Calculated properties

Pt7NiGe4 in C2/m / SevenNet-l3i5 (machine-learned potential) / shear modulus (VRH average): 29.00 GPa / isotropic Young's modulus in the Voigt–Reuss–Hill (VRH) scheme: 82.67 GPa / ν_VRH: 0.425 / polycrystalline longitudinal sound velocity: 3.803 km/s / polycrystalline transverse sound velocity: 1.371 km/s / Debye temperature from elastic wave velocities: 186.5 K